r²SCAN+U run on ScCuLiF₆ (P4₂nm) finished: occupation n_3d per Cu atom = 9.1, centroid of the occupied Cu 3d PDOS (E_VBM = 0) = -2.91 eV, occupation n_3d per Sc atom = 1.0, centroid of the occupied Sc 3d PDOS (E_VBM = 0) = -3.51 eV, occupation n_2p per F atom = 5.7, centroid of the occupied F 2p PDOS (E_VBM = 0) = -2.87 eV
r2SCAN meta-GGA run on Ca2RhAgC (P4/mmm) finished: occupation n_4d per Rh atom = 8.3, normalized first moment of the occupied Rh 4d projected density of states about E_F = -2.60 eV, occupation n_4d per Ag atom = 9.9, normalized first moment of the occupied Ag 4d projected density of states about E_F = -4.74 eV, occupation n_2p per C atom = 3.6, normalized first moment of the occupied C 2p projected density of states about E_F = -2.96 eV
r2SCAN meta-GGA run on Ti₃Zn₂O₈ (R3̄m) finished: occupation n_3d per Zn atom = 9.9, centroid of the occupied Zn 3d PDOS (E_VBM = 0) = -4.64 eV, occupation n_3d per Ti atom = 1.9, centroid of the occupied Ti 3d PDOS (E_VBM = 0) = -3.46 eV, occupation n_2p per O atom = 5.0, centroid of the occupied O 2p PDOS (E_VBM = 0) = -2.76 eV
r2SCAN meta-GGA run on Al₂PbSi₂O₈ (C2/c) finished: occupation n_6s per Pb atom = 1.9, centroid of the occupied Pb 6s PDOS (E_VBM = 0) = -4.90 eV, occupation n_6p per Pb atom = 0.7, centroid of the occupied Pb 6p PDOS (E_VBM = 0) = -2.66 eV, occupation n_3p per Al atom = 0.7, centroid of the occupied Al 3p PDOS (E_VBM = 0) = -3.51 eV
r2SCAN meta-GGA run on GaRhNiSc (F4̄3m) finished: occupation n_3d per Sc atom = 1.9, normalized first moment of the occupied Sc 3d projected density of states about E_F = -2.80 eV, occupation n_3d per Ni atom = 8.8, normalized first moment of the occupied Ni 3d projected density of states about E_F = -2.28 eV, occupation n_4d per Rh atom = 8.4, normalized first moment of the occupied Rh 4d projected density of states about E_F = -2.97 eV
r2SCAN meta-GGA run on Sc₂Sr₂Si₂O (I4/mmm) finished: occupation n_3d per Sc atom = 1.7, normalized first moment of the occupied Sc 3d projected density of states about E_F = -2.95 eV, occupation n_3p per Si atom = 3.9, normalized first moment of the occupied Si 3p projected density of states about E_F = -1.79 eV, occupation n_2p per O atom = 5.0, normalized first moment of the occupied O 2p projected density of states about E_F = -5.84 eV
r2SCAN meta-GGA run on GaNiSi (P4/nmm) finished: occupation n_3d per Ni atom = 8.9, normalized first moment of the occupied Ni 3d projected density of states about E_F = -2.87 eV, occupation n_4s per Ga atom = 1.1, normalized first moment of the occupied Ga 4s projected density of states about E_F = -7.07 eV, occupation n_4p per Ga atom = 2.2, normalized first moment of the occupied Ga 4p projected density of states about E_F = -4.10 eV
r2SCAN meta-GGA run on In₂RuY₆ (Pmm2) finished: occupation n_4d per Y atom = 1.9, normalized first moment of the occupied Y 4d projected density of states about E_F = -1.44 eV, occupation n_4d per Ru atom = 7.5, normalized first moment of the occupied Ru 4d projected density of states about E_F = -2.01 eV, occupation n_5s per In atom = 1.2, normalized first moment of the occupied In 5s projected density of states about E_F = -5.57 eV